## a-InGaZnO$_4$ (6.9 OH/nm²), band of the bend of OH bonded to two Zn (the higher in wavenumber of 2 such; one mode per cell) at the reacting site after the step O-H* + O-AlMe2* → (O)2AlMe* + CH4 (earlier: AlMe3 monomer binds at O-H and loses Me as CH4), 1.2 nm² cell
r2SCAN+rVV10 results
remark: not checked against measurements; one small patch, and a learned potential made the glass; noisy force constants; the product may have lower forms
IR intensity per cell from the dynamic dipole normal to the surface: 2.5 km/mol

## clean molybdenum (110) surface, reaction AlMe2(OiPr) → AlMe(OiPr)* + Me* (dissociative adsorption), 1.12 nm² cell
rev-vdW-DF2//r2SCAN+rVV10 results
remark: r2SCAN+rVV10 missed its lab check on barriers; a higher saddle may lie on the way; the saddle covers only a later part of the step; the saddle covers only part of the step
reverse barrier height E$_b$,rev: 0.27 eV

## bare β-Ga2O3(010), Cl atom (in ClMoO2; bonded to Mo, and to Ga of the surface) of reacted MoO2Cl2 (split into ClMoO2 (on Ga and O) and Cl (on Ga)), coverage 0.73 per nm²
r2SCAN ΔSCF on r2SCAN+rVV10 geometries results
remark: its lab check passed, but had no case like this; the surface is metastable, as it has a lower form; other products may be lower
E$_B$(Cl 2p3/2) (adsorbate-free surface E$_{vac}$ = 0, calibrated to one experimental line): 205.01 eV

## Ba atom dissolved interstitially in amorphous Si$_2$N$_2$O, mean over cells' lowest sites
PBEsol on r2SCAN geometries results
remark: not checked against measurements; a learned potential made the glass; the guest binds to a flaw of the glass in some cells; a charge between them is left out, as it didn't stay on the guest
trap level E$_t$ − E$_v$ (2+/0): 1.41 eV

## ($\bar{1}$11)-oriented monoclinic HfO$_2$ after surface hydroxylation (2.3 × 10¹⁴ terminal and 2.3 × 10¹⁴ bridging OH groups/cm²), surface Hf atom (bonded to 6 O, and to Cl of the adsorbate; 1.9 Å below the adsorbate-free surface's top heavy atom; one of 2 alike) beside intact adsorbed SnCl4, coverage 0.76 per nm²
r2SCAN on r2SCAN+rVV10 geometries results
remark: a bond of the surface opens
initial-state Bader charge of Hf (no core hole): 2.63 e
net Bader charge of the core-ionized hafnium atom, core-hole charge included: 2.76 e
difference between the highest and lowest initial-state Hf 4f7/2 shifts of like atoms: 0.22 eV

## a-Si$_2$N$_2$O slab carrying 1.7 NH$_2$, 3.4 OH and 3.4 NH per nm² of surface, etch step (*N)(*O)2Si(NH2) + HF(g) + HF(g) → (*N)(*O)2SiF + HF(g) + NH3(g) (HF replacing NH2, with a second HF as the proton's relay), at the Si that starts bonded to O at 1.63, O at 1.64, N at 1.71 and N at 1.72 Å, whose 1.71 Å bond breaks, 1.18 nm² cell
HSE06-D3(BJ)//r2SCAN+rVV10 results
remark: one patch of a glass that a learned potential made; one site of one small amorphous model; the surface is metastable, as it has a lower form
calculated initial thin-slab band gap including surface states: 5.19 eV
E$_{HOMO}$ (slab, before reaction, vs. vacuum): -6.25 eV
position of the slab's lowest empty level prior to reaction, with the vacuum level set to zero: -1.06 eV

## CH$_3$CH$_2$I* → C$_2$H$_5$* + I* on Ru(0001) at a DMBD precoverage of 1.3 nm⁻², 1.59 nm² cell, dmbd: 2,3-dimethylbutadiene
rev-vdW-DF2 results
remark: this method missed its lab check on clean surfaces' barriers; the clean surface's cell may differ in width; further bonds break past the saddle
transition-state destabilisation relative to the clean surface, both energies referenced to the gas (positive = less stable): 0.21 eV

## non-crystalline In-Zn oxide of metal composition In:Zn = 5:1, H on metal at an O vacancy holding two H (charge 0)
HSE06 on r2SCAN geometries results
remark: such values missed their lab check, which had only other elements; a learned potential made the glass; some sites aren't minima in HSE06; some sites include a lasting rearrangement of the glass
absolute ²H quadrupole coupling constant C_Q, averaged over 16 sites: 0.052 MHz
²H nuclear quadrupole coupling constant C_Q (absolute value, minimum over 16 sites): 0.026 MHz
²H C_Q magnitude (max. of 16 sites): 0.076 MHz
1σ spread in the magnitude of C_Q(²H) across 16 sites: 0.015 MHz
average of abs(C_Q) for hydrogen-2 over the 6 sites where it is bound to 2 In: 0.066 MHz
average of abs(C_Q) for hydrogen-2 over the 3 sites where it is bound to 3 In: 0.042 MHz

## H-modified Al(111) (3.6 H nm⁻² added to the bare surface), recoil ejection of AlH from the surface, kick along the outward normal to the group AlH as a whole, which has 6 Al-Al bonds to the surface and whose Al lies 1.61 Å below the highest atom, 0.83 nm² cell at 0 K, one trajectory after a recoil of 3.645 eV
r2SCAN molecular dynamics results
normal translational energy of AlH at t = 114.55 fs: 0.32 eV

## amorphous In-Ga oxide (In:Ga = 1:5), Ga atom (bonded to 4 O; 3.39 Å from the defect) at interstitial H (charge -1; as a hydroxyl; nearest metals Ga at 2.5 Å, Ga at 2.6 Å, Ga at 2.8 Å, Ga at 3.0 Å and Ga at 3.2 Å)
r2SCAN results
remark: not checked against measurements; a learned potential made the glass; metals trap two of the electrons, and in HSE06 such forms are almost never as stable as charge +1; includes a lasting rearrangement of the glass; without the cell's charged background, about 0.2 eV higher per unit of positive charge; with the core hole its sign may differ
Ga 1s BE shift (initial state only) vs. mean Ga BE of the defect-free film: 0.14 eV
initial-state ΔBE(Ga 1s) vs. the same atom without the defect: -0.02 eV

## non-crystalline In-Zn oxide of metal composition In:Zn = 1:3, In atom (bonded to 5 O; 3.82 Å from the defect) at an O vacancy holding one H (charge +1; as H on metal; the missing O was bonded to 4 Zn; nearest metals Zn at 1.9 Å, Zn at 2.0 Å, Zn at 2.0 Å, Zn at 3.0 Å and Zn at 3.5 Å)
LAK on r2SCAN geometries results
remark: such values missed their lab check, which had only other elements; a learned potential made the glass; the sign means little, as η is near 1
indium-115 quadrupolar coupling C_Q: 295 MHz

## chromium impurity at the CSL Σ5 (310)[001] symmetric tilt boundary in fcc copper, one solute atom per 0.81 nm²
r2SCAN results
remark: this method missed its lab check
energy change on moving the solute from a substitutional site in bulk Cu to the most stable segregation site: -0.65 eV

## amorphous oxide with a metal composition of In:Ga:Zn = 3:2:1, In atom (bonded to 5 O at 2.06 to 2.27 Å), defect-free, quenched sample 3
HSE06 on r2SCAN geometries results
remark: such values missed their lab check, which had only other elements; a learned potential made the glass
indium-115 quadrupolar coupling C_Q: -280 MHz

## bixbyite indium oxide, missing indium atom neighboring zinc at the indium position, on the In site with 6 O neighbours at a mean 2.18 Å and the In site with 6 O neighbours at a mean 2.19 Å, net spin 3 μB at charge +1 and 2 μB at charge 0
DD-r2SCAN results
remark: the same atoms are lower as another defect; the spin is unsure; such values missed their lab check
spectral width of the emission at T = 0 K (e⁻ capture, initial q = +1): 0.48 eV

## bare Ir(111), band of the C-C stretch of CH bonded to two C and Ir (mixed with the bend of CH bonded to two C and Ir; the highest in wavenumber of 3 such; one mode per cell) at the reacting site after the step RuCp2 → Ru(C5H5)* + C5H5*, 1.0 nm² cell
PBEsol results
remark: not checked against measurements; the product may have lower forms
IR intensity per cell from the dynamic dipole normal to the surface: 0.2 km/mol

## amorphous oxide with a metal composition of In:Ga:Zn = 1:1:4, O atom (bonded to 4 Zn; 2.74 Å from the defect) at an O vacancy with one H 2.9 Å away (charge -1; as H on metal; the missing O was bonded to 4 Zn; the metals nearest to the vacant site are Zn at 1.1 Å, Zn at 1.6 Å, Zn at 2.2 Å, Zn at 3.2 Å and Zn at 3.3 Å)
r2SCAN results
remark: such values missed their lab check; a learned potential made the glass; metals trap two of the electrons, and in HSE06 such forms are almost never as stable as charge +1; includes a lasting rearrangement of the glass
¹⁷O QCC (C_Q): 3.31 MHz
η (EFG): 0.53